RPBE//rev-vdW-DF2 gives the reaction Mo(NH)F6* → Mo(HF)NF5* on Mo/N-terminated β-Mo2N(001) (remark: a reactant or product has no intact minimum; further bonds break past the saddle) an activation barrier relative to the adsorbed reactant of 0.81 eV.
r²SCAN+rVV10//rev-vdW-DF2 predicts that the reaction Ir(PF3)4* → Ir(PF3)3* + PF3* on Si-terminated IrSi(011) (axes b < a < c) (remark: the same calculation in rev-vdW-DF2 missed its lab check) has an activation barrier relative to the adsorbed reactant of 0.12 eV.